First-principles data

compound	space group	system	functional	result
RhSbS3	Pnma	N on S's site, site 4c at 0.3 0.25 0.21, in the growth that favours it most	r²SCAN with HSE06 band edges	formation energy for E$_F$ in the middle of the band gap 2.57 eV
triclinic Sr$_2$BiV$_3$O$_{11}$	P$\bar{1}$	oxygen-site nitrogen (N$_{O}$), lattice site 2i, frac. coords [0.47, 0.66, 0.41]	r²SCAN with HSE06 band edges	number of unpaired electrons in the +3 charge state 0.00; number of unpaired electrons in the +2 charge state 1; number of unpaired electrons in the +1 charge state 0.00; number of unpaired electrons in the -1 charge state 0.00